First-principles data

crystal  system  functional  remark  result
an isolated pair of neutral Ga and Tc atoms  lowest electronic state found, relative to the separate atoms  scalar-relativistic Hartree-Fock  not checked against measurements  potential energy of interaction with the atoms 2.2 Å apart 0.806 eV
titanium–germanium neutral-atom pair in isolation  zero of energy at infinitely separated atoms, lowest electronic state obtained  scalar-relativistic PBE0  not checked against measurements  potential energy of interaction with the atoms 0.25 Å apart 7666.1 eV; potential energy of interaction with the atoms 0.3 Å apart 4970.9 eV; potential energy of interaction with the atoms 0.35 Å apart 3410.6 eV; potential energy of interaction with the atoms 0.4 Å apart 2437.8 eV; potential energy of interaction with the atoms 0.45 Å apart 1710.9 eV; potential energy of interaction with the atoms 0.5 Å apart 1214.0 eV
an isolated pair of neutral Zn and In atoms  lowest electronic state found, relative to the separate atoms  scalar-relativistic ωB97M-V  not checked against measurements  potential energy of interaction with the atoms 0.7 Å apart 680.7 eV; potential energy of interaction with the atoms 0.8 Å apart 419.7 eV; potential energy of interaction with the atoms 0.9 Å apart 266.4 eV; potential energy of interaction with the atoms 1 Å apart 169.7 eV; potential energy of interaction with the atoms 1.1 Å apart 106.6 eV; potential energy of interaction with the atoms 1.2 Å apart 67.64 eV
rhodium–thallium neutral-atom pair in isolation  zero of energy at infinitely separated atoms, lowest electronic state obtained  scalar-relativistic Hartree-Fock  not checked against measurements  potential energy of interaction with the atoms 0.9 Å apart 473.3 eV; potential energy of interaction with the atoms 1 Å apart 301.3 eV
neon–barium neutral-atom pair in isolation  zero of energy at infinitely separated atoms, lowest electronic state obtained  scalar-relativistic CCSD(T)  not checked against measurements  potential energy of interaction with the atoms 0.2 Å apart 9824.7 eV; potential energy of interaction with the atoms 0.25 Å apart 6052.0 eV; potential energy of interaction with the atoms 0.3 Å apart 4020.7 eV; potential energy of interaction with the atoms 0.4 Å apart 1986.0 eV; potential energy of interaction with the atoms 0.45 Å apart 1435.1 eV; potential energy of interaction with the atoms 0.5 Å apart 1062.8 eV
an isolated pair of neutral F and Tl atoms  lowest electronic state found, relative to the separate atoms  scalar-relativistic r2SCAN  not checked against measurements; lacks spin-orbit coupling, which matters here  potential energy of interaction with the atoms 0.9 Å apart 136.8 eV; potential energy of interaction with the atoms 1 Å apart 85.83 eV; potential energy of interaction with the atoms 1.1 Å apart 53.25 eV; potential energy of interaction with the atoms 1.2 Å apart 31.73 eV; potential energy of interaction with the atoms 1.3 Å apart 17.47 eV; potential energy of interaction with the atoms 1.4 Å apart 8.409 eV
phosphorus–silver neutral-atom pair in isolation  zero of energy at infinitely separated atoms, lowest electronic state obtained  scalar-relativistic MP2  not checked against measurements  potential energy of interaction with the atoms 0.6 Å apart 747.2 eV; potential energy of interaction with the atoms 0.7 Å apart 457.6 eV; potential energy of interaction with the atoms 0.8 Å apart 283.2 eV; potential energy of interaction with the atoms 0.9 Å apart 170.9 eV; potential energy of interaction with the atoms 1 Å apart 104.1 eV; potential energy of interaction with the atoms 1.1 Å apart 64.29 eV
technetium–mercury neutral-atom pair in isolation  zero of energy at infinitely separated atoms, lowest electronic state obtained  scalar-relativistic Hartree-Fock  not checked against measurements  potential energy of interaction with the atoms 0.4 Å apart 7833.6 eV; potential energy of interaction with the atoms 0.45 Å apart 5455.7 eV; potential energy of interaction with the atoms 0.5 Å apart 3895.3 eV; potential energy of interaction with the atoms 0.6 Å apart 2143.3 eV; potential energy of interaction with the atoms 0.7 Å apart 1247.4 eV; potential energy of interaction with the atoms 0.8 Å apart 737.7 eV